First-principles data

When Al(Me-amd)(CH3)2 adsorbed on Al/Rh-terminated RhAl(110) (Me-amd: N,N'-dimethylacetamidinate) is calculated with rev-vdW-DF2 (remark: this method missed its lab check), the E$_{ads}$ (negative if bound) is -1.67 eV and the formation energy taking Al(s), CH$_4$(g), NH$_3$(g) and H$_2$(g) as the reference states is 2.92 eV.
When lithium impurity atoms dissolved in NiSi (space group Pnma, No. 62) (element-rich limits at μ$_i$ = μ$_i$(pure element) or where a vacancy formation energy reaches zero, other compounds neglected) is calculated with optB86b-vdW on r²SCAN geometries (remark: the same calculation in r2SCAN missed its lab check), the equilibrium activation energy for diffusion by the Si vacancy mechanism, relative to its most stable site (Ni-rich limit) is 2.02 eV and the equilibrium activation energy for diffusion by the Si vacancy mechanism, relative to its most stable site (Si-rich limit) is 3.00 eV.
When the gas-phase transition state leading from PtCl2(CO) and N2H4 to the oxidative-addition product Pt(NH2)2Cl2(CO) (singlet pathway) is calculated with ωB97X-D3(BJ) (remark: spin-contaminated), the absolute frequency of the imaginary mode is 481 1/cm, the carbon–nitrogen interatomic distance for the additional bond joining the reactants is 3.87 Å, the Mayer bond order of the additional C–N bond between the two reactants is 0.13, the Hirshfeld charge of the first reactant fragment is -0.10 e and the magnitude of the net spin population on the first reactant's atoms is 0.37.
When single Na atom on freestanding 1H-WSe$_2$ monolayer with one Se vacancy in the top Se layer is calculated with r²SCAN+rVV10 (remark: this method missed its lab check), the −ΔE$_{ads}$ at the most stable site, relative to the free atom is 2.05 eV, the saddle-point energy for passing through, measured from the free-atom limit is 4.23 eV, the adsorption energy at the most stable site relative to bulk Na, negative if more stable than the bulk is -0.92 eV, the transition-state energy for passing through the sheet, relative to bulk Na is 5.37 eV, the most favorable site energy, adatom on the perfect sheet as reference is -1.25 eV and the energy change from an adatom on the pristine sheet to the transition state for crossing the sheet is 5.04 eV.
When gaseous MoOCl(OiPr) (name: chloro(isopropoxo)oxomolybdenum) is calculated with ωB97M-V//ωB97X-D3(BJ), the proportion of Mo 4d character in the vertically ionised molecular orbital is 65 %, the proportion of Cl 3p character in the vertically ionised molecular orbital is 16 %, the proportion of O 2p character in the vertically ionised molecular orbital is 15 % and the root-mean-square (RMS) radius of the orbital from which the electron is removed in vertical ionization is 1.6 Å.
When the reaction Cl* + AsH3 → AsH2* + HCl on Si0.5Ge0.5(100)-(2×1), with one Cl on each dimer atom (1.22 nm² cell) is calculated with ωB97M-V//r²SCAN+rVV10 (remark: r2SCAN+rVV10 missed its lab check on barriers; one random arrangement of the alloy), the activation energy from the adsorbed state is 1.14 eV and the TS energy relative to separated reactants is 0.96 eV.
We ran rev-vdW-DF2 on dissociation of adsorbed SiCl$_3$F into SiCl$_2$F* and Cl* on Si-terminated NiSi$_2$(111) (remark: this method missed its lab check) and found that its energy barrier for the surface reaction from the adsorbed initial state is 0.74 eV and its E$_{TS}$ relative to the gas-phase reactant is 0.35 eV.
We ran LAK on r²SCAN geometries on an O atom (bonded to 4 In; to 3 In without the defect; 2.61 Å from the defect) at interstitial H (charge -1; as H on metal; nearest metals In at 1.8 Å, Ga at 1.9 Å, In at 2.8 Å, In at 3.0 Å and In at 3.2 Å) in a-In–Ga–Zn–O with cation ratio In:Ga:Zn = 3:1:1 (remark: such values missed their lab check; a learned potential made the glass; usually not the lowest form at this charge) and found that its ¹⁷O C_Q is -1.73 MHz.